Compound  System  Method  Remark  Result
a-GaZnO (Ga:Zn = 1:2)  Zn atom (bonded to 4 O; 3.76 Å from the defect) at an O vacancy (charge +2; the missing O was bonded to 1 Ga and 2 Zn; nearest metals Zn at 2.3 Å, Zn at 2.6 Å, Ga at 2.9 Å, Zn at 3.1 Å and Zn at 3.1 Å)  r²SCAN  such values missed their lab check; a learned potential made the glass  C_Q(⁶⁷Zn) -23.7 MHz; electric-field-gradient (EFG) asymmetry η 0.62
a-InZnO (In:Zn = 1:2)  Zn atom (bonded to 5 O at 1.99 to 2.21 Å), pristine structure from quench run 7  r²SCAN  such values missed their lab check; a learned potential made the glass  C_Q(⁶⁷Zn) 11.7 MHz; electric-field-gradient (EFG) asymmetry η 0.14
amorphous 2:1:1 indium-gallium-zinc oxide  Zn atom (bonded to 4 O at 1.87 to 2.32 Å), pristine structure from quench run 8  r²SCAN  such values missed their lab check; a learned potential made the glass; the sign means little, as η is near 1  C_Q(⁶⁷Zn) 36.4 MHz; electric-field-gradient (EFG) asymmetry η 0.95
a-InZnO (In:Zn = 5:1)  Zn atom (bonded to 4 O at 1.87 to 2.20 Å), pristine structure from quench run 6  HSE06 on r²SCAN geometries  such values missed their lab check; a learned potential made the glass  C_Q(⁶⁷Zn) 39.7 MHz
a-GaZnO (Ga:Zn = 1:1)  Zn atom (neighbours O at 1.86, 1.90, 1.99 and 2.21 Å; nearest metal Zn at 2.68 Å; 2.4 Å from the defect) at interstitial H (charge +1; as a hydroxyl; nearest metals Zn at 2.4 Å, Zn at 2.4 Å, Zn at 2.4 Å, Zn at 2.7 Å and Ga at 2.7 Å)  r²SCAN  such values missed their lab check; a learned potential made the glass  C_Q(⁶⁷Zn) 32.9 MHz; electric-field-gradient (EFG) asymmetry η 0.46
a-InZnO (In:Zn = 1:5)  Zn atom (bonded to 4 O; 3.40 Å from the defect) at an O vacancy (charge 0; the missing O was bonded to 4 Zn; nearest metals Zn at 1.6 Å, Zn at 1.7 Å, Zn at 1.8 Å, Zn at 2.5 Å and In at 3.0 Å)  HSE06 on r²SCAN geometries  such values missed their lab check; a learned potential made the glass; it may ionize in a larger cell  C_Q(⁶⁷Zn) 19.4 MHz
amorphous 2:1:2 indium-gallium-zinc oxide  Zn atom (bonded to 4 O; 2.28 Å from the defect) at interstitial H (charge +1; as a hydroxyl; nearest metals Zn at 2.3 Å, Ga at 2.5 Å, Zn at 2.5 Å, In at 2.7 Å and Ga at 2.9 Å)  LAK on r²SCAN geometries  such values missed their lab check; a learned potential made the glass  C_Q(⁶⁷Zn) 25.3 MHz
a-GaZnO (Ga:Zn = 1:5)  Zn atom (bonded to 4 O; 3.92 Å from the defect) at interstitial H (charge +1; as a hydroxyl; nearest metals Zn at 2.4 Å, Zn at 2.4 Å, Zn at 2.5 Å, Zn at 2.6 Å and Zn at 2.8 Å)  HSE06 on r²SCAN geometries  such values missed their lab check; a learned potential made the glass; includes a lasting rearrangement of the glass; the sign means little, as η is near 1  C_Q(⁶⁷Zn) -18.8 MHz
amorphous 2:1:3 indium-gallium-zinc oxide  Zn atom (bonded to 4 O; to 5 O without the defect; 3.41 Å from the defect) at interstitial H (charge -1; as H on metal; nearest metals Zn at 1.5 Å, Zn at 1.8 Å, Zn at 1.9 Å, Zn at 2.9 Å and Zn at 3.4 Å)  HSE06 on r²SCAN geometries  such values missed their lab check; a learned potential made the glass; usually not the lowest form at this charge; includes a lasting rearrangement of the glass; the sign means little, as η is near 1  C_Q(⁶⁷Zn) -31.2 MHz
amorphous 1:1:2 indium-gallium-zinc oxide  Zn atom (bonded to 4 O at 1.83 to 2.34 Å), pristine structure from quench run 7  r²SCAN  such values missed their lab check; a learned potential made the glass  C_Q(⁶⁷Zn) 42.0 MHz; electric-field-gradient (EFG) asymmetry η 0.82
amorphous 5:1:6 indium-gallium-zinc oxide  Zn atom (bonded to 4 O; to 5 O without the defect; 3.87 Å from the defect) at an O vacancy holding one H (charge +1; as H on metal; the missing O was bonded to 2 In and 2 Zn; nearest metals Zn at 2.0 Å, In at 2.1 Å, In at 2.1 Å, Ga at 3.7 Å and Ga at 3.7 Å)  LAK on r²SCAN geometries  such values missed their lab check; a learned potential made the glass; includes a lasting rearrangement of the glass  C_Q(⁶⁷Zn) 26.0 MHz
a-InZnO (In:Zn = 1:1)  Zn atom (bonded to 4 O; 2.51 Å from the defect) at an O vacancy with one H 4.2 Å away (charge +1; as H on metal; the missing O was bonded to 3 In and 1 Zn; the metals nearest to the vacant site are In at 2.0 Å, In at 2.3 Å, In at 2.5 Å, Zn at 2.6 Å and Zn at 2.6 Å)  HSE06 on r²SCAN geometries  such values missed their lab check; a learned potential made the glass  C_Q(⁶⁷Zn) 40.4 MHz
a-GaZnO (Ga:Zn = 5:1)  Zn atom (bonded to 5 O; 3.19 Å from the defect) at an O vacancy with one H 2.9 Å away (charge -1; as H on metal; the missing O was bonded to 3 Ga; the metals nearest to the vacant site are Ga at 1.6 Å, Ga at 1.6 Å, Ga at 2.1 Å, Ga at 3.4 Å and Ga at 3.4 Å)  LAK on r²SCAN geometries  such values missed their lab check; a learned potential made the glass; metals trap two of the electrons  C_Q(⁶⁷Zn) 17.7 MHz
amorphous 2:3:1 indium-gallium-zinc oxide  Zn atom (bonded to 4 O; 3.52 Å from the defect) at an O vacancy (charge 0; the missing O was bonded to 2 In and 2 Ga; nearest metals Ga at 1.6 Å, In at 2.0 Å, In at 2.2 Å, Ga at 2.2 Å and Zn at 3.5 Å)  r²SCAN  such values missed their lab check; a learned potential made the glass  C_Q(⁶⁷Zn) 28.6 MHz; electric-field-gradient (EFG) asymmetry η 0.73
InGaZnO4 (amorphous, low density, 5.53 g/cm³)  Zn atom (neighbours O at 1.89, 2.00 and 2.00 Å; H at 1.66 Å; nearest metal Zn at 2.79 Å; 1.66 Å from the defect) at two interstitial H from a split H2 (charge 0; as one H on metal and a hydroxyl; the metals nearest to either H are Zn at 1.7 Å, Zn at 1.7 Å, Zn at 2.3 Å, Ga at 2.4 Å and Ga at 2.6 Å)  LAK on r²SCAN geometries  such values missed their lab check; a learned potential made the glass  C_Q(⁶⁷Zn) -13.0 MHz; electric-field-gradient (EFG) asymmetry η 0.42
a-GaZnO (Ga:Zn = 2:1)  Zn atom (bonded to 4 O; 3.00 Å from the defect) at an O vacancy holding one H (charge +1; as H on metal; the missing O was bonded to 2 Ga and 1 Zn; nearest metals Ga at 1.7 Å, Zn at 3.0 Å, Ga at 3.0 Å, Ga at 3.2 Å and Ga at 3.5 Å)  HSE06 on r²SCAN geometries  such values missed their lab check; a learned potential made the glass; includes a lasting rearrangement of the glass  C_Q(⁶⁷Zn) 32.4 MHz
amorphous 1:3:2 indium-gallium-zinc oxide  Zn atom (bonded to 3 O; to 4 O without the defect; 2.06 Å from the defect) at an O vacancy (charge 0; the missing O was bonded to 1 In, 2 Ga and 1 Zn; nearest metals In at 1.6 Å, Ga at 2.0 Å, Zn at 2.1 Å, Ga at 2.2 Å and Zn at 3.6 Å)  LAK on r²SCAN geometries  such values missed their lab check; a learned potential made the glass  C_Q(⁶⁷Zn) 28.8 MHz
amorphous 1:3:6 indium-gallium-zinc oxide  Zn atom (bonded to 3 O; to 4 O without the defect; 2.88 Å from the defect) at an O vacancy holding one H (charge -1; as H on metal; the missing O was bonded to 1 Ga and 3 Zn; nearest metals Zn at 1.5 Å, Ga at 1.7 Å, Zn at 2.0 Å, Zn at 2.3 Å and Ga at 3.4 Å)  HSE06 on r²SCAN geometries  such values missed their lab check; a learned potential made the glass; metals trap two of the electrons, and in HSE06 such forms are almost never as stable as charge +1  C_Q(⁶⁷Zn) 48.1 MHz
amorphous 5:1:3 indium-gallium-zinc oxide  Zn atom (bonded to 4 O at 1.84 to 2.05 Å), pristine structure from quench run 6  HSE06 on r²SCAN geometries  such values missed their lab check; a learned potential made the glass  C_Q(⁶⁷Zn) -27.3 MHz
a-InZnO (In:Zn = 1:3)  Zn atom (bonded to 5 O; 3.75 Å from the defect) at an O vacancy holding one H (charge -1; as H on metal; the missing O was bonded to 1 In and 3 Zn; nearest metals In at 1.7 Å, Zn at 1.9 Å, Zn at 2.0 Å, Zn at 2.2 Å and Zn at 3.1 Å)  HSE06 on r²SCAN geometries  such values missed their lab check; a learned potential made the glass; it may ionize in a larger cell; metals trap two of the electrons, and in HSE06 such forms are almost never as stable as charge +1  C_Q(⁶⁷Zn) -14.6 MHz
amorphous In-Zn oxide (In:Zn = 2:1)  Zn atom (bonded to 4 O; 2.69 Å from the defect) at interstitial H (charge -1; as a hydroxyl; nearest metals Zn at 2.5 Å, In at 2.6 Å, In at 2.6 Å, Zn at 2.7 Å and In at 2.9 Å)  HSE06 on r²SCAN geometries  such values missed their lab check; a learned potential made the glass; it may ionize in a larger cell; metals trap two of the electrons, and in HSE06 such forms are almost never as stable as charge +1; includes a lasting rearrangement of the glass  C_Q(⁶⁷Zn) 23.0 MHz
amorphous 3:1:2 indium-gallium-zinc oxide  Zn atom (bonded to 4 O; 4.00 Å from the defect) at an O vacancy (charge 0; the missing O was bonded to 2 In, 1 Ga and 1 Zn; nearest metals In at 1.7 Å, Ga at 1.8 Å, In at 2.7 Å, Zn at 2.7 Å and Ga at 3.6 Å)  HSE06 on r²SCAN geometries  such values missed their lab check; a learned potential made the glass  C_Q(⁶⁷Zn) -14.2 MHz